PBE0 run on orthorhombic potassium thioantimonate (remark: the highest polar mode's) finished: TO phonon at Γ = 387 cm⁻¹